Calculated properties

| Crystal | Symmetry | System | Functional | Remark | Result |
|---|---|---|---|---|---|
| clean GaN(0001)-(2×2) with Ga adatoms | - | neutral Si atom on Ga's site, slab model with a 1.05 nm² lateral cell | RPBE//r2SCAN+rVV10 | r2SCAN+rVV10 missed its lab check; the polar slab has an unscreened field | segregation energy from the fifth atomic layer to an adatom's place (negative if favourable) 1.08 eV; segregation energy from the fifth atomic layer to the top atomic layer (a site that bears an adatom) (negative if favourable) 0.00 eV; segregation energy from the fifth atomic layer to the top atomic layer (a threefold site) (negative if favourable) 0.48 eV; segregation energy from the fifth atomic layer to the third atomic layer (negative if favourable) -0.49 eV |
| gaseous [Zr(OiPr)4]2 | - | - | PBE0-D3(BJ) | - | shortest Zr-O distance (centre to ligand) 1.930 Å; longest Zr-O distance (centre to ligand) 2.233 Å; intrinsic atomic orbital charge on the central Zr 1.59 e; Bader charge on the central Zr 2.67 e; distance between the two central atoms 3.553 Å |
| amorphous In-Ga-Zn-O (In:Ga:Zn = 3:1:2) | - | O atom (bonded to 1 In and 2 Ga at 1.82 to 2.27 Å), defect-free, melt-quenched sample 4 | r2SCAN with semicore states | such values missed their lab check; a learned potential made the glass | quadrupole coupling C_Q of ¹⁷O 4.65 MHz |
| atomic F adsorbed on fluorinated monoclinic HfO2(001), with 7.6 bridging F per nm² | - | coverage 0.95 per nm² | r2SCAN+rVV10 | one of several forms of this termination; the surface is metastable, as it has a lower form | shortest bond from adsorbate F to surface Hf 1.92 Å |
| perovskite SrTiO₃ with 1 Ti substituting for Sr and 1 Sr vacancy per 4 formula units | - | most stable configuration found, fully relaxed, P1 symmetry, pseudocubic a ≤ b ≤ c | LDA | the same calculation in r2SCAN+rVV10 missed its lab check; omits the quantum motion that keeps real SrTiO3 non-polar | soft-mode frequency along a 315 cm-1; soft-mode frequency along b 216 cm-1; soft-mode frequency along c 353 cm-1; soft-mode share of the ionic permittivity along a 0.17; soft-mode share of the ionic permittivity along b 0.12; soft-mode share of the ionic permittivity along c 0.27 |
| monoclinic Nb₆C₅ | - | r²SCAN meta-GGA geometry, axes labelled b, a, c from longest to shortest | r2SCAN+SOC + Boltzmann transport with a constant mean free path | the same calculation in r2SCAN missed its lab check | ordinary weak-field Hall coefficient at 295 K (negative if electron-like) (averaged over directions) -2.82 ×10⁻¹⁰ m³/C |
| tantalum nitride | P6̄2m | F interstitial migration, via kick-out of N by F, along the fastest direction [001], p(F₂) = 1 bar, assuming a dilute solution and no compound formation | r2SCAN+rVV10 + harmonic transition-state theory on rescaled r2SCAN geometries and vibrations | not checked against measurements; a lower path may have been missed; beyond the dilute limit, so only a formal value | log10 of the permeability in atoms/(m s) (100 °C) -27.4; log10 of the permeability in atoms/(m s) (400 °C) -7.2; log10 of the permeability in atoms/(m s) (800 °C) 2.3 |
| two-atom system of uncharged Xe and Ta in free space | - | for the lowest-energy unrestricted determinant found | scalar-relativistic CCSD(T) | unlike r2SCAN's | net number of unpaired spins (1.8 Å apart) 3; net number of unpaired spins (2 Å apart) 3; net number of unpaired spins (2.2 Å apart) 3; net number of unpaired spins (2.4 Å apart) 3; net number of unpaired spins (2.6 Å apart) 3; net number of unpaired spins (2.8 Å apart) 3 |
| amorphous Al₂O₃ film surface with an areal OH density of 7.2/nm² | - | reaction SiMe3(NEt2) → SiMe3* + NEt2* (SiMe3(NEt2) = (diethylamino)trimethylsilane), 1.11 nm² of surface per supercell | rev-vdW-DF2//r2SCAN+rVV10 | r2SCAN+rVV10 missed its lab check on barriers; one patch of a glass that a learned potential made; the slab has a lower form | activation barrier (from the adsorbed state) 1.59 eV; transition-state energy (relative to the separated reactants) 0.59 eV |
| α-quartz silica | - | complex formed by a H interstitial and a Hf dopant on a Si site, charge 0, spin 1/2, about C1 symmetry, nucleus: O with 1 Si at 1.60 Å and 1 Hf at 1.93 Å, 2.43 Å from the atom with the most spin | HSE06 | this charge is never the stable one | net p spin on the atom (in its PAW sphere) 0.032 electrons |
| gaseous BH2(CO) | - | name: carbonyldihydridoboron | binary-encounter-Bethe (BEB) theory on Hartree-Fock orbitals with an ωB97M-V threshold | not checked against measurements | electron-impact ionization rate coefficient (Maxwellian electrons, kT = 2 eV) 1.3e-16 m³/s; electron-impact ionization rate coefficient (Maxwellian electrons, kT = 3 eV) 9.2e-16 m³/s; electron-impact ionization rate coefficient (Maxwellian electrons, kT = 5 eV) 5.8e-15 m³/s; electron-impact ionization rate coefficient (Maxwellian electrons, kT = 10 eV) 3.2e-14 m³/s |
| low-density non-crystalline InGaZnO₄ (mass density 4.75 g/cm³) | - | Ga atom (bonded to 4 O; 3.44 Å from the defect) at interstitial H (charge -1; as a hydroxyl; nearest metals Zn at 2.5 Å, In at 2.6 Å, Zn at 2.6 Å, In at 3.0 Å and Zn at 3.0 Å) | r²SCAN | not checked against measurements; a learned potential made the glass; it may ionize in a larger cell; metals trap two of the electrons, and in HSE06 such forms are almost never as stable as charge +1; without the cell's charged background, about 0.2 eV higher per unit of positive charge; with the core hole its sign may differ | initial-state Ga 1s binding-energy shift (relative to its element's mean in the defect-free film) -0.44 eV; initial-state Ga 1s binding-energy shift (relative to the same atom without the defect) -0.53 eV |